DFT results

- alpha-Al2O3 (R-3c): Boltzmann equation in r2SCAN share of the lattice thermal conductivity that is tunnelling between modes at 300 K by the Boltzmann equation in r2SCAN 1.71 %, ratio of the best direction's lattice thermal conductivity to the worst's at 300 K by the Boltzmann equation in r2SCAN 1.10, lattice thermal conductivity in its worst direction at 300 K by the Boltzmann equation in r2SCAN 34.67 W/(m K), mean width of the phonons, as a share of their frequency, at 300 K by the Boltzmann equation in r2SCAN 0.73 %, mean lattice thermal conductivity in r2SCAN at 300 K 35.8 W/(m K) [experiment: thermal conductivity 30 W/(m K) (hexagonal)]